near-interface H interstitial in GeO2/Ge(001), distance to interface 1 = 0.3 Å, in a-GeO2, CN(O) = 1 at q = +1, CN(Ge) = 1 at q = -1
functional: hybrid DFT (HSE06)
remark: one site in one model; one charge is only metastable; includes a wider rearrangement of the stack; the H stays a proton, with its electrons on the stack's own atoms; not converged with the cell's size; this method missed its lab check; includes rebonding
vertical trap level E_T − E_V(Ge) for charge 0 → -1: 0.53 eV
Franck-Condon shift in the final state of the 0 → -1 charge transition: 0.62 eV
ΔQ (0/-1): 24.3 amu^½ Å